DFT results

optB88-vdW//rev-vdW-DF2 run on dissociation of adsorbed TaBr into adsorbed Ta and Br on Si-terminated TaSi2(10-12) (remark: this method puts whole depositions too far uphill) finished: reaction energy for separately adsorbed reactants and products = 1.23 eV
r2SCAN on r2SCAN+rVV10 geometries run on a-SiO2, reaction Si-O + HBr → Si-Br + H-O of one molecule with one Si-O bond, local geometry of one site selected for a low transition state: Si–O 1.63 Å, Si–O–Si 122°, 4 O nearest neighbours at the attacked Si, 2 Si at the leaving O (remark: the same calculation in r2SCAN+rVV10 missed its lab check on reaction energies; a learned potential made the glass) finished: energy of reaction from the separated gas molecule and glass, negative when energetically favored = 0.77 eV
RPBE//r2SCAN+rVV10 run on clean silicon (001) 2×1 surface under an equibiaxial in-plane strain of +1.5%, reaction Sn (second layer) + Si (top layer) → Sn (top layer) + Si (second layer) (direct exchange between the top two layers; the two bonded atoms swap places directly, with no adatom or vacancy to help), periodic surface cell, 2.44 nm² (remark: not checked against measurements; a bare dimer is flat rather than buckled in some state; on this stretched face a flat dimer may be lower) finished: ΔE_rxn = -0.46 eV, E_rxn to the product, at the best site located = -0.72 eV
RPBE//rev-vdW-DF2 run on surface dissociation step CHC* + * → C2* + H* on Al/Ni-terminated NiAl(110) (remark: not checked against measurements) finished: reaction energy for separately adsorbed reactants and products = 0.36 eV
RPBE//rev-vdW-DF2 run on cyclo[C(CH(CH3)2)CHCHC(CH2)CHCH](ads) → cyclo[C(C(CH3)2)CHCHC(CH2)CHCH](ads) + H(ads) on Ru(0001) (remark: not checked against measurements) finished: reaction energy for separately adsorbed reactants and products = 0.18 eV
optB88-vdW//rev-vdW-DF2 run on loss of one H atom from adsorbed SiHCl to the Mo(110) surface, leaving SiCl* and H* (remark: not checked against measurements) finished: reaction energy for separately adsorbed reactants and products = -0.47 eV
optB88-vdW//rev-vdW-DF2 run on reaction Cu(acac)* → Cu* + acac* on Cu(111), acac: acetylacetonate (remark: this method puts whole depositions too far uphill) finished: reaction energy for separately adsorbed reactants and products = 0.53 eV
PBE0-D3(BJ) on r2SCAN+rVV10 geometries run on hydrogenated amorphous silicon carbonitride (a-SiCN:H, 39 at.% H, Si36N22C28H54 cell), reaction Si-N + HCl → Si-Cl + H-N of one molecule with one Si-N bond, at one reaction site screened for a low transition-state energy, with a 1.77 Å bond, first shell of attacked Si: 2 N and 2 C, of leaving N: 1 H and 2 Si at 116° and 118° from that bond (remark: the same calculation in r2SCAN+rVV10 missed its lab check on reaction energies; the glass is a bond-switching model; the molecule falls apart with no barrier; the attacked bond doesn't fully break) finished: energy of reaction from the separated gas molecule and glass, negative when energetically favored = -0.97 eV
rev-vdW-DF2//r2SCAN+rVV10 run on W (110), bare, reaction Mo(NMe2)4 → Mo(NMe2)3* + NMe2* (Mo(NMe2)4 = tetrakis(dimethylamido)molybdenum) at a full inhibitor layer of butanethiol (bound by BuSH → C4H9* + S* + ½ H2; 2.7 per nm²), less one molecule per cell,, simulation cell cross-section 1.48 nm² (remark: not checked against measurements; the inhibitors move aside, over an unknown barrier) finished: reaction energy with the products still adsorbed, referenced to the separated reactants = -1.91 eV
ωB97M-V//r2SCAN+rVV10 run on a-Si2N2O surface with 1.7 NH2 nm⁻², 3.4 OH nm⁻² and 3.4 NH nm⁻², reaction N-H* + Si3H8 → N-SiH(SiH3)2* + H2, simulation cell cross-section 1.18 nm² (remark: not checked against measurements; its edge-sharing tetrahedra may be unusually reactive; one patch of a glass that a learned potential made; the slab has a lower form) finished: reaction energy with the products still adsorbed, referenced to the separated reactants = -0.78 eV, E(separated products) − E(separated reactants) = -0.73 eV, desorption energy of the gaseous by-product = 0.04 eV
optB88-vdW//rev-vdW-DF2 run on surface reaction COOH* → CO2* + H* on the Si-terminated MnP-type RhSi(011) surface (axes b < a < c) (remark: not checked against measurements) finished: reaction energy for separately adsorbed reactants and products = -0.29 eV
optB88-vdW//r2SCAN+rVV10 run on TiN (100), bare, reaction [C4H9S]* + WF6 → F* + [C4H9S]WF5 at a full inhibitor layer of butanethiol (bound by BuSH → C4H9S* + ½ H2; 5.6 per nm²), less one molecule per cell,, simulation cell cross-section 1.78 nm² (remark: not checked against measurements; other bonds change too; the reference layer relaxed to a lower form) finished: E(separated products) − E(separated reactants) = 0.52 eV
rev-vdW-DF2//r2SCAN+rVV10 run on otherwise hydrogen-covered silicon (001)-(2×1) surface, reaction SiH2CH3* → SiH* + CH4(g) (elimination from an adsorbed fragment; the group's CH3 leaves with one of its own H atoms) at the two atoms of one dimer (Si-SiH2CH3 and Si-H), periodic surface cell, 2.36 nm² (remark: not checked against measurements) finished: overall reaction energy, products separated = 1.64 eV, reaction energy, final state = products on the surface before desorption = 1.52 eV, desorption energy of the gaseous product = 0.11 eV
rev-vdW-DF2 run on splitting of CHNH* into co-products CH* and NH* on the (111) face of rhodium (remark: not checked against measurements) finished: reaction energy for separately adsorbed reactants and products = -0.61 eV
r2SCAN+rVV10 run on a-Si4O5N2, reaction Si-O + NH3 → Si-NH2 + H-O of one molecule with one Si-O bond, lowest value found among bonds of this type (remark: this method missed its lab check on reaction energies; a learned potential made the glass) finished: energy of reaction from the separated gas molecule and glass, negative when energetically favored = -0.66 eV
RPBE//r2SCAN+rVV10 run on Si0.5Ge0.5(100)-(2×1) slab with every dimer atom bonded to a single Cl, etch step (*Ge)2GeCl2 → the surface without it + GeCl2(g) (GeCl2 leaving; once the site has reacted with 1 Cl2), at a site where one Ge atom starts bonded to Cl at 2.14, Cl at 2.25, Ge at 2.43, Ge at 2.53 Å, 1.22 nm² cell (remark: not checked against measurements; includes the strain of a crowded layer; one random arrangement of the alloy) finished: ΔEr for forming the adsorbed products, before they desorb = -1.12 eV